second intermediate along the reaction coordinate for Mo–O cleavage by HF2⁻ in water (MoO3 modeled as a MoO2(OH)-OMoO2OH cluster), 4 further explicit waters, etchant at 1 mol/L, a path on which the metal first binds the new group; at this point: with the bond whole and a new group other than water on the metal | B3LYP-D4/C-PCM | Mo-O bond distance (bond to the leaving group) 1.939 Å
gas-phase protolysis MoO2(acac)2 + HCOOH → MoO2(HCOO)(acac) + Hacac, Hacac: acetylacetone (enol), acac: acetylacetonate | ωB97X-D3(BJ) | length of the reacting Mo–O bond in the first reactant 2.00 Å | Mayer bond order in reactant 1 of the Mo–O bond involved in the reaction 0.95 | net charge on the Mo atom in reactant 1 by Hirshfeld partitioning 0.93 e | R_H–O (reacting bond in reactant 2) 0.97 Å | Mayer bond order of the second reactant's reacting hydrogen–oxygen bond 0.95
gas-phase silylation MoO2(acac)2 + SiHCl3 → MoO2(SiCl3)(acac) + Hacac, Hacac: acetylacetone (enol), acac: acetylacetonate | ωB97X-D3(BJ) | length of the reacting Mo–O bond in the first reactant 2.00 Å | Mayer bond order in reactant 1 of the Mo–O bond involved in the reaction 0.95 | net charge on the Mo atom in reactant 1 by Hirshfeld partitioning 0.93 e | R_H–Si (reacting bond in reactant 2) 1.47 Å | Mayer bond order of the second reactant's reacting hydrogen–silicon bond 0.94
TS1 for Mo–O cleavage by H3PO4 in the MoO3 cluster model MoO2(OH)-OMoO2OH in aqueous solution, 1 further explicit water, etchant at 1 mol/L, a path on which the metal first binds the new group; at this point: Mo-O forms | B3LYP-D4/C-PCM | Mo-O bond distance (bond to the leaving group) 1.885 Å | abs(ν_imag) 89 1/cm | length of the forming Mo–O bond 2.970 Å | bond angle between the attacking and departing groups 74 degrees